DFT results

HSE06 predicts that Ba6Pt2Au(10-10) (space group P-31m) (film 20.5 angstroms in thickness) has a calculated electronic band gap of 0.0 eV.
vdW-DF3-opt2 gives La3Ru2Cu4(010) (space group C2/m) (film 6.3 angstroms in thickness) (remark: doubtful: it includes the strain energy of another functional's geometry) a surface energy per unit area of 1.4 J/m².
r²SCAN+D3(BJ) gives a Be dopant on a Si site in β-lutetium pyrosilicate (1/6 substitution) a net spin magnetic moment per cell of 2 μB and a largest local spin magnetic moment μ_spin of 0.578 μB.
GW (G₀W₀@HSE06) predicts that a Si dopant on a Ge site in ordered Mg1.5Zn0.5GeO4 (space group R-3m) (1/4 substitution) has a calculated max. energy gap near E_F of 5.920 eV and a calculated HOMO-LUMO gap of 5.920 eV.
HSE06 predicts that a Ge dopant on an In site (site 3 of 3) in La3In5 (space group Cmcm) (1/20 substitution) has an energy of substitution of -0.4 eV.
r2SCAN gives an I dopant on a Se site (next to 1 Nb and 2 Se) in a sheet of NbSe5 (1/30 substitution) a density of states within about 0.4 eV of the Fermi energy of 0.205 states/eV per atom.
vdW-DF2 predicts that TiSn2PtSe8 (space group P1) has a density of states within about 0.4 eV of the Fermi energy of 0.365 states/eV per atom.
BLYP gives a Mg dopant on a Zn site (next to 1 Pd and 2 Zn) in Ba3Pd2Zn4 (space group C2/m) (1/12 substitution) a density of states within about 0.4 eV of the Fermi energy of 0.601 states/eV per atom.
PBEsol gives a thin (110)-oriented layer of GdPdBi (approx. thickness 12 Å, Ce instead of the outermost Gd) a largest local spin magnetic moment μ_spin of 6.946 μB.
r2SCAN gives HfRuGa(10-10) (space group P-62m) (film 18.2 angstroms in thickness) an average nearest-neighbor distance of 2.596 angstrom, a z_max − z_min of the slab's atomic positions of 16.98 angstrom and a smallest interatomic separation of 2.450 angstrom.
HSE06+D3(BJ) gives Au4FBr3 (space group Cmm2) a calculated max. energy gap near E_F of 2.122 eV and a calculated HOMO-LUMO gap of 2.122 eV.
HSE06 predicts that a neutral N vacancy (next to 6 Mo) in TiMo3C2N2 (space group P3m1) (32-atom cell, from the pure elements) (remark: doubtful: it includes the strain energy of another functional's geometry) has a formation energy of 2.4 eV.